Calculated properties

1. triclinic RbTl₂MnBr₆ in #1: r²SCAN+U+rVV10 calculated band gap 0.2 eV
2. rhombohedral MgFeO₃ in #148: r²SCAN+U magnetic moment 0.0 μB per atom
3. monoclinic TiNbIn in #12: r2SCAN absorption of a small sphere in water (400 to 700 nm) 11 μm²/μm³, absorption of a small sphere in water (700 to 1350 nm) 5.0 μm²/μm³
4. hexagonal NbMoSe₄ in #187: r²SCAN+rVV10 nearest neighbours (Mo–Se) 2.55 Å, nearest neighbours (Nb–Se) 2.59 Å
5. hexagonal ZrTiCSe in #187: r2SCAN reflectance (450 nm) 31 %, reflectance (550 nm) 43 %, reflectance (633 nm) 44 %, reflectance (650 nm) 47 %
6. orthorhombic V₆Mo₅Pd in #71: r2SCAN nearest neighbours (V–Mo) 2.60 Å, nearest neighbours (V–Pd) 2.68 Å
7. cubic BaSr₃Au in #221: r2SCAN mean Bader basin volume (Ba) 57.5 Å³, mean Bader basin volume (Sr) 40.8 Å³, mean Bader basin volume (Au) 64.5 Å³
8. Sc2Co3Si4 in Cmce: r2SCAN formation energy -0.7 eV per atom
9. rhombohedral LaMg₂Au₂Zn₂ in #166: r2SCAN plasma frequency 5.19 eV, rms Fermi velocity 5.75 ×10⁵ m/s, resistivity times mean free path 11.8 ×10⁻¹⁶ Ω m², lowest plasma frequency 3.98 eV, highest plasma frequency 5.70 eV, resistivity times mean free path along best axis 10.3 ×10⁻¹⁶ Ω m²
10. triclinic C₁₂H₁₆Cl₅N₂Sb in #2: r²SCAN+rVV10 electrons per atom (filled shells, N 2p) 3.0, band centre from the valence band top (filled shells, N 2p) -7.03 eV, electrons per atom (filled shells, H 1s) 0.6, band centre from the valence band top (filled shells, H 1s) -6.29 eV, electrons per atom (filled shells, Sb 5s) 1.9, band centre from the valence band top (filled shells, Sb 5s) -7.07 eV
11. trigonal Cs₃NaMn₂Cl₉ in #164: r²SCAN+U+rVV10 field gradient Vzz (Na) -0.16 ×10²¹ V/m², field gradient's asymmetry (Na) 0.00, quadrupole coupling size (Na) 0.410 MHz, highest NQR line (Na) 0.205 MHz, field gradient Vzz (Mn) 0.62 ×10²¹ V/m², field gradient's asymmetry (Mn) 0.00
12. orthorhombic La₂Au₃Si₃ in #59: r2SCAN interband ε2 (3 eV) 12, interband ε2 (5 eV) 9.1
13. C5H6AgNO3 in P21: HSE06 calculated least direct gap 4.92 eV, calculated band gap with spin-orbit coupling 4.84 eV
14. orthorhombic CsCu₂TaSe₄ in #40: r²SCAN+rVV10 field gradient Vzz (Cs) -1.97 ×10²¹ V/m², field gradient's asymmetry (Cs) 0.75, quadrupole coupling size (Cs) 0.163 MHz, highest NQR line (Cs) 0.033 MHz, field gradient Vzz (Ta) -5.64 ×10²¹ V/m², field gradient's asymmetry (Ta) 0.05
15. orthorhombic Te in #58: r²SCAN+rVV10 absorption of a small sphere in water (400 to 700 nm) 9.7 μm²/μm³, absorption of a small sphere in water (700 to 1350 nm) 3.0 μm²/μm³
16. monoclinic Cs₂SrUSe₄ in #10: r²SCAN+rVV10 distance to the next valence band of its spin 0.33 eV
17. cubic BaRhP in #198: r2SCAN interband ε2 (3 eV) 11, interband ε2 (5 eV) 5.4
18. monoclinic Rb₂PbIn₂O₆ in #12: r2SCAN energy above hull 0.0 meV/atom, cohesive energy 3.97 eV/atom, density 6.24 g/cm³, formation energy with spin-orbit coupling -1.573 eV/atom
19. tetragonal Ce₂PuO₄Se in #123: r²SCAN+U formation energy -3.5 eV per atom
20. trigonal TaVI₆ in #162: r²SCAN+U+rVV10 nearest neighbours (Ta–I) 2.79 Å, nearest neighbours (V–I) 2.83 Å
21. tetragonal Zr₂WSi₂ in #127: r2SCAN plasma frequency 2.48 eV, rms Fermi velocity 3.84 ×10⁵ m/s, resistivity times mean free path 32.9 ×10⁻¹⁶ Ω m², lowest plasma frequency 2.39 eV, highest plasma frequency 2.52 eV, resistivity times mean free path along best axis 31.7 ×10⁻¹⁶ Ω m²
22. orthorhombic MgCrVO₄ in #74: HSE06 calculated least direct gap 3.00 eV
23. C11H15Cl2N2O3Re in P21: r²SCAN+rVV10 volume 10 Å³ per atom
24. tetragonal Y₂BiO₂ in #139: r2SCAN electrons per atom (filled shells, Y 4d) 1.4, band centre from the Fermi level (filled shells, Y 4d) -4.52 eV, electrons per atom (filled shells, Bi 6s) 1.8, band centre from the Fermi level (filled shells, Bi 6s) -10.66 eV, electrons per atom (filled shells, Bi 6p) 3.8, band centre from the Fermi level (filled shells, Bi 6p) -2.03 eV